Calculated properties

* InGaZnO4 in the amorphous phase, O atom (bonded to 2 In, 1 Ga and 1 Zn; 2.87 Å from the defect) at an O vacancy holding one H (charge +1; as H on metal; the missing O was bonded to 3 In and 1 Ga; nearest metals In at 2.2 Å, Ga at 2.3 Å, In at 2.3 Å, In at 2.7 Å and Ga at 3.6 Å): LAK on r2SCAN geometries (remark: such values missed their lab check; a learned potential made the glass) quadrupole coupling C_Q of ¹⁷O 3.94 MHz